Computed values

When Ru₂FeCr [Amm2] is calculated with DFT-r2SCAN, the enthalpy of formation is 0.2 eV per atom.
We ran DFT-r2SCAN on RbGdTe2O8 [C2/c] and found that its enthalpy of formation is -1.8 eV per atom.